r²SCAN+SOC gives a neutral La antisite on the Mg site (La<sub>Mg</sub>) (next to 4 La, 4 Mg and 6 Zn) in rhombohedral ordered Mg<sub>1.5</sub>Zn<sub>1.5</sub>La in R3m, #160 (pure-element reservoirs, 32-atom supercell) a ΔE<sub>f</sub> of 1.1 eV.
vdW-DF3-opt2 predicts that tetragonal Cu<sub>2</sub>NiAl<sub>3</sub> in P4/mmm, #123 has a density of states within about 0.4 eV of the Fermi energy of 0.228 states/eV per atom.
PBEsol predicts that monoclinic Ba<sub>2</sub>CaLaTe<sub>4</sub> in P2/m, #10 has a bulk modulus K of 41 GPa.
r²SCAN+rVV10 gives Cr substituting for Pt in a sheet of MnPt3O8 (1 in 9) an ionization potential (IP) of 7.5 eV.
rev-vdW-DF2 predicts that a sheet of RhSeI in P21/m (1 layer) has an ionization potential (IP) of 5.3 eV.
HSE06 predicts that a neutral In-on-Ga antisite (site 2 of 3) in In4Ga3AlSb8 in Cm (32-atom cell) has a calculated largest energy gap near the Fermi level of 0.332 eV and a calculated electronic gap between occupied and empty levels of 0.332 eV.
HISS predicts that the (001) surface plane of orthorhombic CoGe in Pnma, #62 (slab thickness = 12.1 Å) has a density of states within about 0.2 eV of the Fermi energy of 0.320 states/eV per atom.
LDA gives Hg2Zn2S3Te in P3m1 (remark: doubtful: it includes the strain energy of another functional's geometry) a formation energy of -0.4 eV/atom.
r2SCAN gives a (110) film of Pd2InAl (about 9 Å thick, with Zn for the outermost Al) a work function Φ of 4.6 eV.
r2SCAN gives the (110) surface of NiAg8 in I4/mmm (12.0 Å film) a calculated band gap of 0.0 eV.
PBEsol+D3(BJ) gives a two-dimensional crystal of rhombohedral Li<sub>2</sub>TeI<sub>6</sub> in R-3, #148 (layer number N = 1) (remark: doubtful) a direction-averaged hole mass m<sub>h</sub> (harmonic mean) of 4.221 m_e.
revTPSS gives a neutral Sn-site vacancy (V<sub>Sn</sub>) (site 4 of 4) in orthorhombic ordered Sn<sub>0.5</sub>Si<sub>0.125</sub>Ge<sub>0.375</sub> in Pmm2, #25 (32 atoms per supercell) a density of states within about 0.4 eV of the Fermi energy of 0.228 states/eV per atom.